DFT results

FePtCuNi2 (Cm), R3m chemical order, 40% hetero-pairs; MACE-MPA-0 (machine-learned potential); relative energy vs. the Pm ordering with 47% heteroatomic pairs: -24.04 meV/atom